PBE+D3(BJ) predicts that a two-dimensional (2D) nanosheet of PtAsBr in P3m1 (layer number N = 1) (remark: doubtful) has a VBM depth below vacuum of 5.51 eV.
rev-vdW-DF2 gives ScAuGe(11-20) in P63mc (slab thickness = 8.6 Å) (remark: doubtful: it includes the strain energy of another functional's geometry) a surface energy γ of 1.48 J/m^2.
PBEsol predicts that Al3NP2 in Pm has a theoretical bandgap energy of 0.43 eV.
LDA predicts that a neutral Cu interstitial in MoTaS4 in P-6m2 (24-atom supercell) has a mean density of states in a window of roughly ±0.4 eV centred on E_F of 0.260 states/eV per atom.
LDA gives Ni2GaAs(100) in Pmn21 (slab thickness = 6.9 Å) a surface energy γ of 1.70 J/m^2.
PBE gives LaRhSn in P-62m a ΔE_f of -0.85 eV atom⁻¹.
HSE06@PBE gives AlBN2(010) in Cm (slab thickness = 5.3 Å) a theoretical lowest direct bandgap of 3.304 eV.
PBEsol predicts that a neutral N-site vacancy (site 5 of 8) in SnGe2Si3N8 in Pm (28-atom supercell) has an average nearest-neighbor outward relaxation at the defect site of -0.060 Å and a largest atomic shift in the host crystal of 0.083 Å.